| formula | symmetry | system | functional | atomic volume [Å3/atom] |
|---|---|---|---|---|
| Al4B2As5Sb | #156 | - | DFT-PBEsol | 21 |
| KrF3 | #14 | at 1 GPa | rVV10 | 16 |
| Ga4B3Sb7 | #146 | - | DFT-HSE06 | 24 |
| Sr2ZrSnO6 | #225 | - | DFT-PBEsol | 14 |
| YSn3 | #63 | at 2 GPa | DFT (LDA) | 24 |
| Ca2PbCl6 | P-31m | +1.5% biaxial strain in the (0001) plane | PET-OMAD-S+D3(BJ) (machine-learned potential) | 27 |
| Sc2CuInO5 | P3m1 | - | rev-vdW-DF2 | 12 |
| AgIn | #221 | - | DFT-r2SCAN | 21 |